GGA-PBEsol gives substitutional P on the Sb site (site 5 of 5) in Ga4Al4As3Sb5 (#1) (substituted fraction x = 1/10) a calculated energy gap between occupied and unoccupied states of 0.019 eV.
PBE+D3(BJ) predicts that a neutral Mo vacancy (next to 3 Se and 3 Te) in Mo2SSe2Te (P3m1) (under +1.6% of biaxial strain in the (0001) plane, 24-atom cell) (remark: doubtful: the moment doesn't fit the electron count, so bands are partly filled on this k-mesh) has a calculated energy gap between occupied and unoccupied states of 0.000 eV.
GFN1-xTB (tight binding) predicts that substitutional P on the Ge site (site 3 of 3) in ordered Ge0.75Si0.25 (#25) (biaxial ε_∥ = -3% in (100) ({110} in cubic indices), 1/48 substitution) has a calculated energy gap between occupied and unoccupied states of 0.000 eV.
HSEsol gives a neutral In vacancy defect (site 2 of 5) in ordered InP0.2As0.8 (#8) (simulation box of 30 atoms) a calculated energy gap between occupied and unoccupied states of 0.000 eV.
PBE+D3(BJ) gives a neutral Ga vacancy defect (site 2 of 3) in Ga3Al5P4Sb4 (#160) (simulation box of 48 atoms) a calculated energy gap between occupied and unoccupied states of 0.000 eV.
r²SCAN predicts that TaNb2N3 (#155) ((0001) biaxial strain, ε_∥ = -1%) has a calculated energy gap between occupied and unoccupied states of 0.000 eV.
GGA-PBEsol predicts that ordered Sn0.0625Ge0.1875Si0.75 (#1) has a calculated energy gap between occupied and unoccupied states of 0.153 eV.
GGA-PBE predicts that substitutional Bi on the Te site (site 3 of 4) in Cd3SeTe2 (#156) (substituted fraction x = 1/12) (remark: doubtful: the moment doesn't fit the electron count, so bands are partly filled on this k-mesh) has a calculated energy gap between occupied and unoccupied states of 0.000 eV.
GGA-PBEsol gives substitutional Ga on the Hg site (site 2 of 3) in Cd3Hg3S5Se (#156) (substituted fraction x = 1/9) a calculated energy gap between occupied and unoccupied states of 0.000 eV.
GGA-PBE gives substitutional As on the S site in corderoite (Hg3S2Cl2) (#199) (substituted fraction x = 1/8) a calculated energy gap between occupied and unoccupied states of 0.306 eV.
HSE06@PBE gives a neutral S-on-W antisite (site 2 of 2) in ordered W0.75Mo0.25S2 (#187) (simulation box of 48 atoms) a calculated energy gap between occupied and unoccupied states of 0.502 eV.
GGA-PBEsol gives a neutral Ge-on-Ru antisite (next to 1 Ge, 6 Ru and 6 Si) in Ru4GeSi3 (R3) (32-atom cell) a calculated energy gap between occupied and unoccupied states of 0.000 eV.